Simulation summary

Q: What does HLE17 give for intermetallic TiNi$_{6}$Ga (P4/mmm)?
A: The density of states within about 0.2 eV of the Fermi energy is 0.567 states/eV per atom.

Q: What does PBEsol give for Ga$_{3}$As$_{2}$Se (P-3m1)?
A: The density of states within about 0.2 eV of the Fermi energy is 0.363 states/eV per atom.

Q: What does r2SCAN give for barium silver arsenide (BaAg$_{2}$As$_{2}$) (I4/mmm) (P = 1 GPa)?
A: The density of states within about 0.2 eV of the Fermi energy is 0.337 states/eV per atom.

Q: What does HSE06 give for Mn3FePt4 (P4/mmm) (on the lattice of Mn3FeCo4)?
A: The density of states within about 0.2 eV of the Fermi energy is 0.335 states/eV per atom, the DOS spin polarization near E$_{F}$ is -41.90 % and the largest atomic spin magnetic moment is 4.003 μ_B.